DFT results

Within r2SCAN, a Ga atom (bonded to 5 O; 3.51 Å from the defect) at an O vacancy holding one H (charge -1; as H on metal; the missing O was bonded to 1 In and 3 Zn; nearest metals In at 1.6 Å, In at 1.8 Å, Zn at 2.0 Å, Zn at 3.6 Å and In at 3.9 Å) in a-InGaZnO4 (cooling rate 270 K/ps) (remark: not checked against measurements; a learned potential made the glass; metals trap two of the electrons, and in HSE06 such forms are almost never as stable as charge +1; includes a lasting rearrangement of the glass; without the cell's charged background, about 0.2 eV higher per unit of positive charge; with the core hole its sign may differ) is found to have an initial-state ΔBE(Ga 1s) vs. the Ga mean in the defect-free film of -0.12 eV and an initial-state Ga 1s core-level shift (CLS) from the same atom's binding energy in the pristine structure of 0.03 eV.